With DFT-r2SCAN, we obtain for monoclinic Ba3La2(CO3)5F2 [C2/m, #12] a mean Bader charge on barium atoms of 1.71 e, a mean Bader charge on lanthanum atoms of 2.30 e, a mean Bader charge on carbon atoms of 2.35 e, a mean Bader charge on oxygen atoms of -1.32 e and a mean Bader charge on fluorine atoms of -0.83 e. With DFT-r2SCAN, we obtain for orthorhombic CaZnOS [Cmc2_1, #36] an EFG tensor eigenvalue V_zz for Ca of -3.48 ×10²¹ V/m², a η_Q(Ca) of 0.71, a magnitude of e²qQ/h at the Ca site of 3.44 MHz, a highest NQR transition frequency for Ca of 0.698 MHz, an EFG tensor eigenvalue V_zz for Zn of -5.81 ×10²¹ V/m² and a η_Q(Zn) of 0.48.